Calculated properties

1. gaseous cyclopentanone: ωB97X-D3(BJ) r(C–O) 1.207 Å, shortest C–C bond length 1.528 Å, max. bond length d(C-C) 1.533 Å, minimum C-H bond length 1.100 Å, maximum bond length d_max(C–H) 1.105 Å
2. gaseous phenol: ωB97X-D3(BJ) r(C–O) 1.370 Å, r(O–H) 0.964 Å, internuclear distance of the C–C bond 1.398 Å, r(C–H) 1.095 Å